DFT results

| Crystal | Case | Functional | Remark | Result |
|---|---|---|---|---|
| glassy gallium zirconium oxide (Ga0.72Zr0.28O1.64) | - | DFT-r2SCAN | a learned potential made the glass | static k value 14.157 |
| glassy HfO2 | nitrogen replacing oxygen (NO), averaged over sites | DFT-HSE06 | this method failed its lab check; a learned potential made the glass | effective Hubbard U in charge state 0 -0.25 eV |
| glassy aluminum yttrium hafnium oxide (Al0.49Y0.29Hf0.22O1.61) | - | r2SCAN+rVV10 | a learned potential made the glass | specific heat capacity in the harmonic approximation at 100 K 0.166 J g⁻¹ K⁻¹; specific heat capacity in the harmonic approximation at 150 K 0.262 J g⁻¹ K⁻¹; specific heat capacity in the harmonic approximation at 200 K 0.340 J g⁻¹ K⁻¹; specific heat capacity in the harmonic approximation at 250 K 0.401 J g⁻¹ K⁻¹; specific heat capacity in the harmonic approximation at 300 K 0.447 J g⁻¹ K⁻¹; specific heat capacity in the harmonic approximation at 400 K 0.508 J g⁻¹ K⁻¹ |
| glassy aluminum silicon lanthanum oxide (Al0.56Si0.3La0.14O1.65) | - | r2SCAN+rVV10 | a learned potential made the glass | specific heat capacity in the harmonic approximation at 100 K 0.217 J g⁻¹ K⁻¹; specific heat capacity in the harmonic approximation at 150 K 0.346 J g⁻¹ K⁻¹; specific heat capacity in the harmonic approximation at 200 K 0.457 J g⁻¹ K⁻¹; specific heat capacity in the harmonic approximation at 250 K 0.547 J g⁻¹ K⁻¹; specific heat capacity in the harmonic approximation at 300 K 0.620 J g⁻¹ K⁻¹; specific heat capacity in the harmonic approximation at 400 K 0.723 J g⁻¹ K⁻¹ |
| amorphous Ge20Sb13Te67 | - | r2SCAN+rVV10 | a learned potential made the glass; this method failed its lab check; its conductivities tend to be low | AF thermal conductivity at 100 K 0.147 W/mK; AF thermal conductivity at 150 K 0.153 W/mK; AF thermal conductivity at 200 K 0.155 W/mK; AF thermal conductivity at 250 K 0.156 W/mK; AF thermal conductivity at 400 K 0.157 W/mK; AF thermal conductivity at 500 K 0.157 W/mK |
| glassy Se-Te-Ge (38 at.% Te and 12 at.% Ge, balance Se) | - | r2SCAN+rVV10 | a learned potential made the glass; its conductivities tend to be high | minimum thermal conductivity at 300 K (Cahill-Pohl model) 0.23 W/mK; Cahill-Pohl minimum thermal conductivity at high temperature 0.24 W/mK; longitudinal sound velocity 2.09 km s⁻¹; vT 1.13 km s⁻¹ |
| amorphous Al92Zr8 oxide | - | r2SCAN+rVV10 | a learned potential made the glass | minimum thermal conductivity at 300 K (Cahill-Pohl model) 1.4 W/mK; Cahill-Pohl minimum thermal conductivity at high temperature 1.8 W/mK; longitudinal sound velocity 7.70 km s⁻¹; vT 4.23 km s⁻¹ |
| amorphous B66Al24Ba10 oxide | - | r2SCAN+rVV10 | a learned potential made the glass | ion-clamped dielectric constant 2.42; ε_static 6.18 |